Simulation summary

crystal & space group & system & measured & method & result \\
\hline
Hg2BiSbO6 & R-3 & - & - & evGW@r²SCAN & optical absorption threshold at 10 per micron 3.316 eV; 589 nm reflectivity 17.07 %; real refractive index (589 nm) 2.408; optical constant k at λ = 589 nm 0.000; real refractive index (193 nm) 2.182; optical constant k at λ = 193 nm 1.083 \\
2H-YCuO2 & P63/mmc & -3% biaxial strain in the (0001) plane & - & DFT (r2SCAN) & optical absorption threshold at 10 per micron 3.177 eV; 589 nm reflectivity 15.94 %; real refractive index (589 nm) 2.329; optical constant k at λ = 589 nm 0.000; real refractive index (193 nm) 2.144; optical constant k at λ = 193 nm 0.742 \\
sulphur trioxide & P21/c & - & - & DD-RSH-CAM & optical absorption threshold at 10 per micron 11.60 eV; 589 nm reflectivity 4.379 %; real refractive index (589 nm) 1.529; optical constant k at λ = 589 nm 0.000; real refractive index (193 nm) 1.599; optical constant k at λ = 193 nm 0.000 \\
MoSe2 & P-6m2 & at 2 GPa & MoSe2 (P63/mmc) at ambient pressure: refractive index 4.22 & DSH & optical absorption threshold at 10 per micron 2.053 eV; 589 nm reflectivity 41.57 %; real refractive index (589 nm) 4.558; optical constant k at λ = 589 nm 0.559; real refractive index (193 nm) 1.582; optical constant k at λ = 193 nm 2.451 \\
CS2 & Cmce & - & - & rev-vdW-DF2 & optical absorption threshold at 10 per micron 2.987 eV; 589 nm reflectivity 20.29 %; real refractive index (589 nm) 2.639; optical constant k at λ = 589 nm 0.000; real refractive index (193 nm) 1.659; optical constant k at λ = 193 nm 0.217 \\
2H delafossite silver aluminate & - & +2.4% biaxial strain in the (11-20) plane, other dimensions held & - & hybrid DFT (HSE06) & optical absorption threshold at 10 per micron 4.181 eV; 589 nm reflectivity 13.34 %; real refractive index (589 nm) 2.151; optical constant k at λ = 589 nm 0.000; real refractive index (193 nm) 1.577; optical constant k at λ = 193 nm 1.256 \\
Ruddlesden-Popper Ba2ZrO4 & I4/mmm & +3% uniaxial strain along [001], other dimensions held & - & WC & optical absorption threshold at 10 per micron 4.103 eV; 589 nm reflectivity 14.84 %; real refractive index (589 nm) 2.253; optical constant k at λ = 589 nm 0.000; real refractive index (193 nm) 2.162; optical constant k at λ = 193 nm 1.035 \\
CFN & I4mm & at 2 GPa & - & DD-PBE0 & optical absorption threshold at 10 per micron 11.54 eV; 589 nm reflectivity 3.331 %; real refractive index (589 nm) 1.447; optical constant k at λ = 589 nm 0.000; real refractive index (193 nm) 1.519; optical constant k at λ = 193 nm 0.000 \\
SnSiO3 & Cmcm & - & - & DFT (r2SCAN) & optical absorption threshold at 10 per micron 0.315 eV; 589 nm reflectivity 3.193 %; real refractive index (589 nm) 1.373; optical constant k at λ = 589 nm 0.205; real refractive index (193 nm) 1.982; optical constant k at λ = 193 nm 0.955 \\
MgLa2HfO6 & R3 & - & - & DFT (r2SCAN) & optical absorption threshold at 10 per micron 5.348 eV; 589 nm reflectivity 13.21 %; real refractive index (589 nm) 2.142; optical constant k at λ = 589 nm 0.000; real refractive index (193 nm) 2.474; optical constant k at λ = 193 nm 0.934 \\
scheelite lutetium orthovanadate & - & - & - & DSH & optical absorption threshold at 10 per micron 5.707 eV; 589 nm reflectivity 13.26 %; real refractive index (589 nm) 2.145; optical constant k at λ = 589 nm 0.000; real refractive index (193 nm) 2.734; optical constant k at λ = 193 nm 1.155 \\
PbHfS3 & R-3 & - & - & DFT (r2SCAN) & optical absorption threshold at 10 per micron 2.379 eV; 589 nm reflectivity 32.82 %; real refractive index (589 nm) 3.679; optical constant k at λ = 589 nm 0.106; real refractive index (193 nm) 1.742; optical constant k at λ = 193 nm 1.512 \\
magnesium boron nitride & P4/mmm & +2% biaxial strain in the (001) plane, other dimensions held & - & TASK & optical absorption threshold at 10 per micron 4.559 eV; 589 nm reflectivity 11.63 %; real refractive index (589 nm) 2.034; optical constant k at λ = 589 nm 0.044; real refractive index (193 nm) 2.238; optical constant k at λ = 193 nm 0.428 \\
Ba2OTe & P4/nmm & -3% biaxial strain in the (001) plane, other dimensions held & - & DFT (r2SCAN) & optical absorption threshold at 10 per micron 3.231 eV; 589 nm reflectivity 18.32 %; real refractive index (589 nm) 2.496; optical constant k at λ = 589 nm 0.006; real refractive index (193 nm) 2.162; optical constant k at λ = 193 nm 1.641 \\
Al3B3N3SbP2 & P31m & +1.5% biaxial strain in the (0001) plane & - & TASK & optical absorption threshold at 10 per micron 3.214 eV; 589 nm reflectivity 23.48 %; real refractive index (589 nm) 2.879; optical constant k at λ = 589 nm 0.062; real refractive index (193 nm) 2.314; optical constant k at λ = 193 nm 1.538 \\
monoclinic Ba2BiTaO6 & - & +0.75% uniaxial strain along [001] & - & DFT (r2SCAN) & optical absorption threshold at 10 per micron 3.645 eV; 589 nm reflectivity 16.73 %; real refractive index (589 nm) 2.385; optical constant k at λ = 589 nm 0.000; real refractive index (193 nm) 1.892; optical constant k at λ = 193 nm 1.520 \\
Zn3InAlSe6 & R3 & +3% biaxial strain in the (0001) plane & - & B3LYP & optical absorption threshold at 10 per micron 3.656 eV; 589 nm reflectivity 19.16 %; real refractive index (589 nm) 2.557; optical constant k at λ = 589 nm 0.000; real refractive index (193 nm) 2.354; optical constant k at λ = 193 nm 1.642 \\
LiBaAgHfS4 & P-42c & - & - & PBEsol0 & optical absorption threshold at 10 per micron 4.165 eV; 589 nm reflectivity 15.16 %; real refractive index (589 nm) 2.276; optical constant k at λ = 589 nm 0.000; real refractive index (193 nm) 2.498; optical constant k at λ = 193 nm 1.642 \\
Sb4S2Se3Te & Pm & - & - & rev-vdW-DF2 & optical absorption threshold at 10 per micron 1.126 eV; 589 nm reflectivity 62.05 %; real refractive index (589 nm) 5.920; optical constant k at λ = 589 nm 3.809; optical constant k at λ = 193 nm 1.418 \\
cinnabar-type HgSe & P3221 & - & HgSe (F-43m): refractive index 3.46 (at 589 nm) & DFT (LDA) & optical absorption threshold at 10 per micron 1.900 eV; 589 nm reflectivity 46.85 %; real refractive index (589 nm) 4.962; optical constant k at λ = 589 nm 1.342; real refractive index (193 nm) 1.149; optical constant k at λ = 193 nm 1.611 \\
HfZr3O8 & P422 & - & - & hybrid DFT (HSE06) & optical absorption threshold at 10 per micron 6.214 eV; 589 nm reflectivity 13.00 %; real refractive index (589 nm) 2.128; optical constant k at λ = 589 nm 0.000; real refractive index (193 nm) 2.927; optical constant k at λ = 193 nm 0.354 \\
Pb2HgO2Cl2 & C2/m & +2.4% biaxial strain in the (010) plane & - & DSH & optical absorption threshold at 10 per micron 4.551 eV; 589 nm reflectivity 13.54 %; real refractive index (589 nm) 2.165; optical constant k at λ = 589 nm 0.000; real refractive index (193 nm) 2.566; optical constant k at λ = 193 nm 1.369 \\
CuCd2InS4 & Cm & - & - & N12 & optical absorption threshold at 10 per micron 2.494 eV; 589 nm reflectivity 21.54 %; real refractive index (589 nm) 2.699; optical constant k at λ = 589 nm 0.276; real refractive index (193 nm) 2.254; optical constant k at λ = 193 nm 1.517 \\
CdHfN2 & I41/amd & on the lattice of ZnHfN2 & - & hybrid DFT (HSE06) & optical absorption threshold at 10 per micron 4.157 eV; 589 nm reflectivity 22.96 %; real refractive index (589 nm) 2.840; optical constant k at λ = 589 nm 0.000; real refractive index (193 nm) 2.301; optical constant k at λ = 193 nm 1.710 \\
MgHf2O5 & Cmcm & - & - & hybrid DFT (HSE06) & optical absorption threshold at 10 per micron 7.121 eV; 589 nm reflectivity 8.908 %; real refractive index (589 nm) 1.851; optical constant k at λ = 589 nm 0.000; real refractive index (193 nm) 2.252; optical constant k at λ = 193 nm 0.000 \\
Na4AlGaF10 & C2/m & +1.8% shear strain between [100] and [010] & - & hybrid DFT (HSE06) & optical absorption threshold at 10 per micron 9.273 eV; 589 nm reflectivity 1.808 %; real refractive index (589 nm) 1.311; optical constant k at λ = 589 nm 0.000; real refractive index (193 nm) 1.363; optical constant k at λ = 193 nm 0.000 \\
Au4CdHgBr8 & Amm2 & on the lattice of Ag4CdHgBr8 & - & hybrid DFT (HSE06) & optical absorption threshold at 10 per micron 4.055 eV; 589 nm reflectivity 13.88 %; real refractive index (589 nm) 2.188; optical constant k at λ = 589 nm 0.002; real refractive index (193 nm) 1.983; optical constant k at λ = 193 nm 1.357 \\
CaPbC2O6 & R-3 & - & - & hybrid DFT (HSE06) & optical absorption threshold at 10 per micron 5.817 eV; 589 nm reflectivity 7.913 %; real refractive index (589 nm) 1.783; optical constant k at λ = 589 nm 0.000; real refractive index (193 nm) 2.302; optical constant k at λ = 193 nm 0.463 \\
Al2SbP & I-42d & at 2 GPa & - & DFT-PBEsol & optical absorption threshold at 10 per micron 2.259 eV; 589 nm reflectivity 35.25 %; real refractive index (589 nm) 3.890; optical constant k at λ = 589 nm 0.347; real refractive index (193 nm) 1.025; optical constant k at λ = 193 nm 2.557 \\
cubic perovskite potassium niobate & - & - & KNbO3 (amorphous): refractive index 2.119 (barrier layer amorphised by He ion implantation, waveguide mode profiling) & WC & optical absorption threshold at 10 per micron 2.398 eV; 589 nm reflectivity 25.43 %; real refractive index (589 nm) 3.034; optical constant k at λ = 589 nm 0.011; real refractive index (193 nm) 1.874; optical constant k at λ = 193 nm 0.524 \\
GeTiO3 & P4mm & on the lattice of GeZrO3 & - & sX-LDA & optical absorption threshold at 10 per micron 3.925 eV; 589 nm reflectivity 16.35 %; real refractive index (589 nm) 2.357; optical constant k at λ = 589 nm 0.000; real refractive index (193 nm) 2.568; optical constant k at λ = 193 nm 1.602 \\
silver gallium telluride & P-4m2 & - & AgGaTe2 (chalcopyrite, I-42d): refractive index 3.3 & hybrid DFT (HSE06) & optical absorption threshold at 10 per micron 1.893 eV; 589 nm reflectivity 26.98 %; real refractive index (589 nm) 3.040; optical constant k at λ = 589 nm 0.576; real refractive index (193 nm) 1.907; optical constant k at λ = 193 nm 2.345 \\